Simulation summary

sillimanite (Al₂O₅Si)
functional: DFT (PBEsol)
first-shell Si bond distance (max.): 1.655 Å

GeO₈Si₃ (Cmmm), biaxial ε_∥ = +0.8%, (001) plane
functional: DFT (PBEsol)
first-shell Si bond distance (max.): 1.867 Å
strain along the (001) plane normal: -0.420 %

PdSi₂Ti (Pmn2₁), uniaxially strained by -0.5% along [001]
functional: DFT (PBEsol)
first-shell Si bond distance (max.): 3.230 Å
mean strain normal to the load axis: 0.162 %

MnP-type PtSi, biaxial ε_∥ = +1%, (001) plane
functional: DFT (PBE)
first-shell Si bond distance (max.): 2.917 Å
strain along the (001) plane normal: -0.904 %

GeSi₂ (C2/m), uniaxially strained by +2.4% along [100]
functional: DFT (PBEsol)
first-shell Si bond distance (max.): 2.419 Å
mean strain normal to the load axis: -0.423 %

Ge₃N₈Si₃ (Pm), biaxial ε_∥ = -1.2%, (001) plane
functional: DFT (PBE)
first-shell Si bond distance (max.): 1.766 Å
strain along the (001) plane normal: 0.876 %

CN₄Si₂ (Aea2), biaxial ε_∥ = +1.2%, (001) plane
functional: DFT (PBEsol)
first-shell Si bond distance (max.): 1.751 Å
strain along the (001) plane normal: -0.644 %

CoNi₄Si₁₀ (Immm), biaxial ε_∥ = -1%, (010) plane
functional: DFT (PBEsol)
first-shell Si bond distance (max.): 2.749 Å
strain along the (010) plane normal: 1.289 %

Ge₃N₈SiSn₂ (C2/m), uniaxially strained by -0.8% along [100]
functional: DFT (PBEsol)
first-shell Si bond distance (max.): 1.981 Å
mean strain normal to the load axis: 0.167 %

Fe2SiO4 (Fmm2)
functional: DFT-LDA
first-shell Si bond distance (max.): 1.640 Å

B27 SiTi, at a pressure of 2.5 GPa
functional: DFT (PBEsol)
first-shell Si bond distance (max.): 2.726 Å
ΔV/V_0: -1.549 %

GeNiPtSi (Pmc2₁), biaxial ε_∥ = -1%, (001) plane
functional: DFT (PBEsol)
first-shell Si bond distance (max.): 2.479 Å
strain along the (001) plane normal: 1.011 %

MoSi₆W₂ (C222), biaxial ε_∥ = +0.75%, (001) plane
functional: DFT (PBEsol)
first-shell Si bond distance (max.): 2.692 Å
strain along the (001) plane normal: -0.474 %

HfPtSi (Pnma), uniaxially strained by -3% along [001]
functional: DFT (PBEsol)
first-shell Si bond distance (max.): 2.825 Å
mean strain normal to the load axis: 0.934 %

HfN₄Si₂ (Pm), uniaxially strained by -1% along [010]
functional: DFT-LDA
first-shell Si bond distance (max.): 1.825 Å
mean strain normal to the load axis: 0.232 %

CoNi₂RuSi₈ (Cmmm), at a pressure of 4 GPa
functional: DFT (PBE)
first-shell Si bond distance (max.): 2.907 Å
ΔV/V_0: -2.436 %

PbSiZr₂ (Pmn2₁), uniaxially strained by -3% along [010]
functional: DFT (PBEsol)
first-shell Si bond distance (max.): 2.837 Å
mean strain normal to the load axis: 0.953 %

GeSi₉ (Cm), at a pressure of 1.5 GPa
functional: DFT (PBEsol)
first-shell Si bond distance (max.): 2.392 Å
ΔV/V_0: -1.573 %

Ge₃Ni₄Si (Pm), biaxial ε_∥ = -0.8%, (100) plane
functional: DFT (PBEsol)
first-shell Si bond distance (max.): 2.416 Å
strain along the (100) plane normal: 1.028 %

GeSiN2O (Cc), +3% biaxial strain in the (010) plane
functional: DFT (PBEsol)
first-shell Si bond distance (max.): 1.755 Å
strain along the (010) plane normal: -1.238 %

TiPtSi (Pnma), -1% biaxial strain in the (010) plane
functional: DFT (PBEsol)
first-shell Si bond distance (max.): 2.753 Å
strain along the (010) plane normal: 0.977 %

ZnB2CSi (Pmn21), -1.2% uniaxial strain along [100]
functional: DFT (PBEsol)
first-shell Si bond distance (max.): 2.104 Å
mean strain normal to the load axis: 0.240 %

NbTi2Si2Ge (P2/m), +3% biaxial strain in the (001) plane
functional: DFT (r2SCAN)
first-shell Si bond distance (max.): 3.146 Å
strain along the (001) plane normal: -2.654 %

Al₈C₃Si₃ (Cm), biaxial ε_∥ = +2%, (001) plane
functional: DFT (PBEsol)
first-shell Si bond distance (max.): 2.810 Å
strain along the (001) plane normal: -2.269 %

GeSi₅W₃ (Fmm2), uniaxially strained by -3% along [001]
functional: DFT (r2SCAN)
first-shell Si bond distance (max.): 2.660 Å
mean strain normal to the load axis: 0.540 %

CeNiSi2 (Cmcm)
functional: DFT (PBE)
first-shell Si bond distance (max.): 2.410 Å

NbSi₄W (C2/m), biaxial ε_∥ = -2%, (001) plane
functional: DFT (r2SCAN)
first-shell Si bond distance (max.): 2.708 Å
strain along the (001) plane normal: 1.387 %

Ge₃Si₃Sn₄ (Imm2), uniaxially strained by -0.75% along [001]
functional: DFT (PBE)
first-shell Si bond distance (max.): 2.622 Å
mean strain normal to the load axis: 0.229 %

GeSi (Ama2), uniaxially strained by -0.8% along [100]
functional: DFT (r2SCAN)
first-shell Si bond distance (max.): 2.419 Å
mean strain normal to the load axis: 0.144 %

CoNi₃Si₈ (C2/m), biaxial ε_∥ = +0.75%, (010) plane
functional: DFT (PBE)
first-shell Si bond distance (max.): 2.716 Å
strain along the (010) plane normal: -0.564 %

GeS₆SiSn (Cc), at a pressure of 3 GPa
functional: DFT (PBE)
first-shell Si bond distance (max.): 2.162 Å
ΔV/V_0: -11.50 %

Ge₃N₈SiZn₄ (P1), uniaxially strained by +1.2% along [010]
functional: DFT (r2SCAN)
first-shell Si bond distance (max.): 1.784 Å
mean strain normal to the load axis: -0.293 %